Computed values

r²SCAN predicts that tetragonal titanium dioxide (TiO2) in #136 (rutile-type, [110] uniaxial tension, all other stress components relaxed) (remark: past the first instability in r2SCAN) has a shortest Ti–O bond length at peak stress among bonds present in the unstrained crystal of 1.9 Å and a max. Ti-O interatomic distance at max. stress (zero-strain neighbor list) of 2.36 Å.